RPBE on rescaled r2SCAN geometries run on Ir in Fm-3m, cubic, cleavage along a (111) plane doped with Zr at Ir sites, 3.91 Zr per nm² or 1 per 4 primitive cells of the plane, neutral cell, cut between atomic planes 2.22 Å apart (remark: the same calculation in r2SCAN missed its lab check) finished: E_seg per Zr atom (bulk → relaxed cleavage surface, negative values weaken cohesion) = -0.22 eV, relative change in relaxed work of separation with respect to the pure crystal = -3.3 %